DFT results

formula; symmetry; case; method; remark; result
ordered W0.5Mo0.5S1.25Te0.75; No. 156; -0.8% uniaxial strain along [11-20]; r²SCAN+D3(BJ); -; mean ε_trans 0.149 %
ordered Sr2AsCl0.5Br0.5; No. 74; -; DFT (r2SCAN); -; "directional harmonic mean hole mass ⟨1/mh*⟩⁻¹ 0.399 mₑ; configurational energy relative to the ordered P2/m structure containing 46% unlike pairs 43.47 meV/atom"
Fe6BSi2; No. 189; +1.5% biaxial strain in the (0001) plane; hybrid DFT (HSE06); -; volume 11 A^3/atom
Pb4SnSe2Te3; R3m; -; DFT (PBEsol); doubtful: the gap is so narrow that the bands may be inverted; directional harmonic mean hole mass ⟨1/mh*⟩⁻¹ 0.110 mₑ
PuBr3; -; nanosheet; hybrid DFT (HSE06); -; magnetic moment 1.2 Bohr magnetons per atom
ZnSnSeTe; No. 156; -; rVV10; -; volume 31 A^3/atom
Na5BiO5; No. 12; on the lattice of Ag5BiO5; hybrid DFT (HSE06); -; calculated lowest direct bandgap 2.375 eV
FeMn; No. 51; -; RPA@PBEsol; doubtful: it includes the strain energy of another functional's geometry; formation energy from the elements 0.1 eV atom⁻¹
Ni4Sn; No. 166; -; DFT (r2SCAN); -; bulk modulus 150 GPa
ordered PtGe0.5Si0.5; No. 129; on the lattice of Ni2GeSi; rSCAN; -; average DOS within approximately ±0.2 eV of the Fermi level 0.097 states/eV per atom
SrMgSCl2; No. 10; -; rVV10; without LO-TO splitting; top zone-centre optical mode 295 cm^-1
ordered Hf0.5Ti0.5GeO4; No. 82; -; DD-PBE0; -; calculated energy band gap 4.3 eV
YSc2Pd3; No. 123; -1.6% biaxial strain in the (001) plane; TASK; -; calculated energy band gap 0.0 eV
MgSnSi2O6; No. 148; R3 order with 75% unlike pairs; r²SCAN+rVV10; -; volume 12 A^3/atom
V2N; No. 141; -; optB88-vdW; -; average DOS within approximately ±0.2 eV of the Fermi level 0.918 states/eV per atom
Sr3TiPbO7; No. 107; -; r²SCAN+rVV10; -; electron effective mass 0.50 mₑ